YAl3N4 in #8, Rh substitutional on Al, ordered-alloy cell, site 2a, N coordination number 4, mean interatomic distance to these N atoms 1.95 Å by DD-RSH-CAM => shortest Rh–N separation, defect charge -1 2.14 Å, magnitude of the Rh displacement from its lattice site for defect charge -1 0.09 Å, shortest Rh–N separation, defect charge -2 2.18 Å, magnitude of the Rh displacement from its lattice site for defect charge -2 0.09 Å